First-principles data

We ran PBE+U on Mn2SeO4F2 [C2/c] and found that its volume is 11.9 Å³/atom.
We ran MACE-MPA-0 (machine-learned potential) on tetragonal TaNbCN [P4/mmm] (+2.4% biaxial strain in the (001) plane) and found that its volume is 11.4 Å³/atom.